Computed values

LAK on r2SCAN geometries predicts that a Ga atom (bonded to 5 O; 3.35 Å from the defect) at an O vacancy holding one H (charge -1; as H on metal; the missing O was bonded to 3 Ga; nearest metals Ga at 1.8 Å, Ga at 1.8 Å, Ga at 2.5 Å, Ga at 3.4 Å and Ga at 3.7 Å) in a-GaZnO (Ga:Zn = 5:1) (remark: such values missed their lab check; a learned potential made the glass; metals trap two of the electrons) has a ⁷¹Ga QCC (C_Q) of 20.4 MHz.